{"compound": "cyclo[C(C(C)(CH₂))CCC(CH₃)(O)CHCH]* + O* → cyclo[C(C(C)(CH))CCC(CH₃)(O)CHCH]* + OH* on Ru(10-11)", "method": "r2SCAN+rVV10//rev-vdW-DF2", "remark": "the same calculation in rev-vdW-DF2 missed its lab check", "E_act vs. separately adsorbed reactants [eV]": 1.87}
{"compound": "amorphous Si₃N₄ film surface with NH₂ and NH site densities of 4.3 and 4.3 nm⁻², respectively", "system": "full inhibitor layer of pivalic acid (bound by tBuCOOH + NH2* → C5H9O2* + NH3), 1.16 nm² supercell, coverage of 3.4 molecules/nm²", "method": "rev-vdW-DF2//r2SCAN+rVV10", "remark": "r2SCAN+rVV10 missed its lab check on layers' densities and losses; one patch of a glass that a learned potential made; the slab has a lower form", "mean ΔEr per molecule [eV]": -0.55, "ΔE for re-adding the most weakly bound molecule to the layer [eV]": -0.25}
{"compound": "loss of one H atom from adsorbed CH₃ to the Al/Ir-terminated IrAl(110) surface, leaving CH₂* and H*", "method": "optB88-vdW//rev-vdW-DF2", "remark": "not checked against measurements", "ΔEr (each adsorbed species calculated separately) [eV]": 0.07}
{"compound": "amorphous Ta₂O₅ surface with an OH density of 4.7 nm⁻²", "system": "HfCl4 adsorbed on a full inhibitor layer of ethanol (bound by EtOH + OH* → C2H5O* + H2O; 4.7 per nm²), less one molecule per cell,, 1.27 nm² supercell", "method": "transition-state theory on ωB97M-V//r2SCAN+rVV10", "remark": "not checked against measurements; one patch of a glass that a learned potential made; the slab has a lower form; with estimated vibrations", "kB T² d ln k_des/dT for molecular desorption at 250 °C [eV]": 1.56, "log10 of the rate constant for non-dissociative desorption in s⁻¹ at 150 °C": -1.1, "log10 of the rate constant for non-dissociative desorption in s⁻¹ at 250 °C": 2.5, "log10 of the rate constant for non-dissociative desorption in s⁻¹ at 350 °C": 4.9}
{"compound": "amorphous form of InGaZnO₄", "system": "Ga atom (bonded to 5 O; 3.26 Å from the defect) at interstitial H (charge -1; as H on metal; nearest metals Ga at 1.6 Å, Zn at 2.0 Å, Ga at 2.8 Å, In at 3.0 Å and Ga at 3.3 Å)", "method": "r2SCAN meta-GGA", "remark": "not checked against measurements; a learned potential made the glass; usually not the lowest form at this charge; includes a lasting rearrangement of the glass; without the cell's charged background, about 0.2 eV higher per unit of positive charge; with the core hole its sign may differ", "Ga 1s XPS binding energy shift (initial-state approximation) referenced to the mean of all Ga sites in the defect-free film [eV]": 0.15, "Ga 1s binding energy shift without final-state effects, relative to the same atom in the absence of the defect [eV]": 0.04}
{"compound": "CH₃C(CH)O + O → CH₃C(C)O + OH reaction with all species adsorbed on Rh(111)", "method": "RPBE//rev-vdW-DF2", "remark": "not checked against measurements", "ΔEr (each adsorbed species calculated separately) [eV]": 0.46}
{"compound": "polar orthorhombic HfO₂ (space group 29) with cation-site Ba at 3.12% and compensating O vacancies on 1.56% of the O sublattice", "system": "+2% biaxially strained (111) film, disorder represented by a single Hf₃₁BaO₆₃ SQS, concerted polarization flip along the tetragonal pathway", "method": "r2SCAN+rVV10", "remark": "the tetragonal structure is no minimum here, so the path may pass by others", "V/N_cation at the transition state [Å3]": 33.83, "computed band gap (at the transition state) [eV]": 4.62}
{"compound": "wurtzite GaN", "space_group": "P63mc", "system": "Mg on Ga's site, charge -1, no free-carrier scattering, 1e20 defects/cm³, averaged over directions", "method": "r2SCAN + T-matrix and Boltzmann transport", "remark": "this method missed its lab check on dopants that give free carriers; the defect's scattering is probably a little low", "lattice thermal conductivity κL at 300 K including only the force-constant perturbation of the defect [W m⁻¹ K⁻¹]": 193}
{"compound": "gaseous CF3OO", "system": "name: trifluoromethylperoxyl radical", "method": "ωB97M-V without VV10//ωB97X-D3(BJ)", "remark": "not checked against measurements", "isotropic static electronic polarizability [Å3]": 4.05}
{"compound": "aqueous Si-Br bond breaking on post-halogen-etch Si (SiH(SiH₃)₂-Br cluster) with HF as the attacking species", "system": "direct reaction in 1 M etchant without forming an adduct, 3 extra explicit solvent waters", "method": "ωB97M-V/SMD//B3LYP-D4", "remark": "this method missed its lab check; the change with temperature is unreliable; rough, as its top isn't a saddle", "Gibbs free energy barrier at 80 °C (largest rise from the reactants or any preceding minimum) [kJ mol⁻¹]": 38.3, "lg(k/s⁻¹) per bond from Eyring theory at 80 °C and c(etchant) = 1 mol/L": 7.2}
{"compound": "hexagonal NbB₂", "system": "(0001) single crystal, in-plane transport perpendicular to [11-20], fully diffuse surface scattering (p = 0)", "method": "r2SCAN + a Boltzmann size-effect model", "remark": "not checked against measurements; its bulk resistivity comes from a calculation that missed its lab check", "line resistivity at 295 K (5 nm CD, aspect ratio 1) [μΩ-cm]": 22.2, "line resistivity at 295 K (10 nm CD, aspect ratio 1) [μΩ-cm]": 15.9, "line resistivity at 295 K (20 nm CD, aspect ratio 1) [μΩ-cm]": 12.7}
{"compound": "H_i defect in amorphous Ga-Zn oxide, cation ratio Ga:Zn = 1:5", "system": "EF = E_CBM, μ = ½E(H₂)", "method": "r2SCAN meta-GGA", "remark": "a learned potential made the glass; the activation energy is too high, to judge by measurements", "inter-sample standard deviation of the lowest formation energy plus the long-range migration barrier, charge state +1 [eV]": 0.07}
{"compound": "the first transition state in the aqueous cleavage of the Si-Si bond of SiH2(OH)-SiH2SiH3 (a cluster model of silicon) by HF", "system": "3 further explicit waters, etchant at 1 mol/L, associative path; at this point: Si-F forms and H transfer", "method": "B3LYP-D4/C-PCM", "Si(central)–Si(leaving) bond length [Å]": 2.344, "magnitude of the imaginary wavenumber [cm⁻¹]": 167, "d(Si–F) of the forming bond [Å]": 2.163, "angle θ between the incipient bond and the bond to the leaving group (LG) [deg]": 84}
{"compound": "reaction Ir(EtCp)* + O* → Ir* + cyclo[C(CH2CH3)(O)CHCHCHCH]* on Ir(211)", "method": "harmonic transition-state theory on RPBE//rev-vdW-DF2", "remark": "the saddle is only one stage's, and another may be higher; DFT didn't follow the whole path", "base-10 logarithm of the per-site forward rate constant in s⁻¹ at 200 °C and unit coverages": -22.5, "base-10 logarithm of the per-site forward rate constant in s⁻¹ at 300 °C and unit coverages": -16.5, "base-10 logarithm of the per-site forward rate constant in s⁻¹ at 400 °C and unit coverages": -12.3, "log10 of the backward rate constant in site⁻¹ s⁻¹ at 300 °C and unit coverages": -7.9}
{"compound": "Si2 Ti1", "space_group": "No. 70", "system": "molybdenum-for-titanium substitution, Δμi ≤ 0 and vacancy E_f ≥ 0 as the only bounds on the rich limits, no limits from other compounds", "method": "r2SCAN meta-GGA", "remark": "not checked against measurements", "heat of solution of bulk molybdenum at the Ti-rich limit [eV]": 0.13, "heat of solution of bulk molybdenum at the Si-rich limit [eV]": -1.46}
{"compound": "clean (111)-oriented Cu₂O surface", "system": "Cl atom (bonded to Cu of the surface) of reacted HCl (split into Cl (on Cu) and H (on O)), adsorbate coverage of 0.81 per nm²", "method": "PBEsol ΔSCF on r2SCAN+rVV10 geometries", "remark": "its lab check passed, but had no case like this; another termination may be more stable; the surface is metastable, as it has a lower form; includes a rearrangement of the slab; other products may be lower", "Cl 2p3/2 binding energy (referenced to the vacuum level of the adsorbate-free surface, calibrated to one measured line) [eV]": 203.17}